First-principles data

PBEsol gives HfPtSi2 [Pmmm, no. 47] a cell volume per atom of 15.2 Å^3/atom.
PET-OMat-S (machine-learned potential) gives HfZrCN [P3m1, no. 156] (remark: without LO-TO splitting) a maximum zone-center phonon frequency (no LO-TO splitting) of 682 cm-1.
PBEsol predicts that Mn2PtNi5 [Cmmm] (+1% uniaxial strain along [100]) has a lattice parameter along the a axis of 7.235 Å, a unit-cell edge length b of 7.166 Å, a unit-cell parameter c of 3.546 Å, a density ρ of 10.81 g/cm^3, a mean nearest-neighbour (NN) spacing of 2.492 Å and a shortest center-to-vertex distance in the Ni coordination polyhedron of 2.466 Å.
r²SCAN gives ScSn2TaO6 [Amm2, no. 38] a cell volume per atom of 13.9 Å^3/atom.
PBE predicts that MgAg2In [Fm-3m, no. 225] (at the lattice parameters of LiAg2In) has a minimum optical phonon frequency ω_min at the Γ point (imaginary modes negative) of 98.70 cm-1.
GFN1-xTB (tight binding) predicts that ordered Ga0.5Al0.5P [P-4m2, no. 115] has a Voigt–Reuss–Hill shear modulus of 37.54 GPa, an aggregate Young's modulus Y (VRH) of 95.41 GPa, a C11 of 126.3 GPa, a C12 of 30.40 GPa, a C13 of 51.91 GPa and a C33 of 103.5 GPa.
HSE06@PBE gives rock-salt CsCl [Fm-3m] a calculated band-gap energy of 6.28 eV. Experiment gives CsCl (Pm-3m) a band gap of 8.0 eV.
PBE predicts that delafossite PdCoO2 [R-3m, no. 166] (-4.5% strain along the [1-100] axis, no transverse cell relaxation) (remark: doubtful) has a mean density of states in a window of roughly ±0.2 eV centred on EF of 0.175 states/eV per atom.